DFT results

| compound | space group | system | functional | result |
|---|---|---|---|---|
| beta-TiFeH | Pmma | (101) surface, ending in H over Fe and, on the other side, ending in Fe over Ti2H | r²SCAN | average surface formation energy 2.22 J m⁻²; isotropic part of the mean tensile surface stress 1.0 N/m |
| CrAsO4(100) | Imma | O (out of 3 O) termination above CrAsO2 and, on the other side, 2 O (out of 3 O) termination above 2 O, Cr2As2, 2 O, 3 O and CrAsO2 | r2SCAN+U | average surface formation energy 1.09 J m⁻²; energy of filled surface states above the top of the valence band 0.82 eV; unoccupied surface-state depth (Ec − Ess) 0.52 eV; isotropic part of the mean tensile surface stress 0.3 N/m |